DFT results

Within HISS+SOC, Nb4W3 [R-3m] is found to have a calculated VBM–CBM gap of 0.00 eV.
A W substitutional on Ti in TiPd2Au4 [C2/m] (substituted fraction x = 1/4) was studied in DFT-r2SCAN, where its near-Fermi-level density of states (DOS, window half-width ≈ 0.4 eV) equals 0.429 states/eV per atom.
Within DFT-r2SCAN, Cu substituting for Al in Ti3Al [P63/mmc] (1 in 12) is found to have an a-axis length of 5.734 angstrom, a unit cell dimension c of 4.645 angstrom, an average distance from the dopant site to its 12 nearest neighbors of 2.836 angstrom and a ΔV_atom/V_atom of -0.219 %.
Within DFT-r2SCAN, LaIr3Rh2 [Cmmm] is found to have a calculated VBM–CBM gap of 0.00 eV.
The (1 0 0) facet of Sc2PdCu2 [I4/mmm] (9.9 Å thin film) was studied in DFT-r2SCAN, where its surface formation energy equals 1.80 J m⁻².
LiPtSn [F-43m] was studied in HSE12s, where its cell volume per atom equals 19.4 Å^3/atom.
The (1 1 0) facet of LiAlO2 [I41/amd] (6.9 Å thin film) was studied in DFT-r2SCAN, where its electron affinity χ equals 1.69 eV.
Bi2InO4F [C2/m] was studied in vdW-DF-cx, where its electron band mass equals 0.49 m0.
Within PBEsol+D3, the (101) surface of MgB2S4 [I4/m] (12.3 Å film) (remark: doubtful: it includes the strain energy of another functional's geometry) is found to have a surface formation energy of 0.61 J m⁻².
HfZr2Ga2 [P4/mbm] was studied in PET-OMat-S (machine-learned potential), where its formation energy per atom equals -0.53 eV atom⁻¹.
S substituting for Cl in Cs2CdSnCl6 [Fm-3m] (1 in 18) was studied in DFT-PBEsol, where its substitutional energy equals 2.14 eV.
A neutral Zn vacancy (site 1 of 3) in CdHg2Zn3Te6 [Cm] (36-atom cell, from the pure elements) was studied in DFT-r2SCAN, where its ΔE_f equals 2.46 eV.
The (100) surface of HfZrTa2Si2 [I4mm] (9.5 Å film) was studied in DFT-PBEsol, where its calculated VBM–CBM gap equals 0.00 eV.
Within EAM (force field), the (0 0 1) facet of TaW3Mo8 [Immm] (9.4 Å thin film) is found to have a surface formation energy of 2.35 J m⁻².
Within DFT-HSE06, the (1 1 0) facet of Ca3Al2Ge4 [C2/m] (15.4 Å thin film) is found to have an electron work function of 3.35 eV.
The (100) surface of Ba2CrO3F [P4/nmm] (9.8 Å film) was studied in DFT-r2SCAN, where its magnetic moment equals 0.43 μB/atom.
Within DFT-PBEsol, BaCuSbTe3 [P21/m] is found to have an electron band mass of 0.19 m0.
Ti2CO [I41/amd] was studied in MACE-MPA-0 (machine-learned potential), where its incompressibility equals 219 GPa.
Within DFT-PBEsol, the neutral Ca self-interstitial in Ca2FeIr4Ge3 [P-4m2] (30-atom host supercell) (remark: not the ground state) is found to have a near-Fermi-level density of states (DOS, window half-width ≈ 0.4 eV) of 0.516 states/eV per atom, a DOS spin polarization near E_F of -19.02 %, a total spin magnetic moment of the cell of 7.945 Bohr magnetons and a maximum local spin moment of 2.575 Bohr magnetons.
Within DFT (LDA), Ti4H3F5 [P-43m] is found to have a formation energy per atom of -1.85 eV atom⁻¹.
Ga7P2As3Sb2 [R3m] was studied in SevenNet-0 (machine-learned potential), where its isotropic shear modulus μ (Hill approximation) equals 22.12 GPa, its modulus of elasticity (Hill average) equals 58.30 GPa, its C11 equals 84.42 GPa, its C12 equals 37.37 GPa, its C13 equals 34.38 GPa and its C33 equals 99.37 GPa.
Within DFT-PBEsol, a neutral Mg monovacancy (7-fold site) in Mg4PdAg2 [R-3m] (28-atom supercell, elemental reference states) is found to have a ΔE_f of 1.81 eV.
A neutral Nb antisite on the W site in ZrNbW4 [F-43m] (24-atom host supercell) was studied in DFT-PBEsol, where its near-Fermi-level density of states (DOS, window half-width ≈ 0.4 eV) equals 0.553 states/eV per atom.
cuprite (Cu2O) was studied in evGW0@r2SCAN, where its calculated width of the largest electronic gap close to E_F equals 1.310 eV and its calculated energy gap between occupied and unoccupied states equals 1.310 eV. Experimentally, it has a band gap of 2.2 eV (cuprite).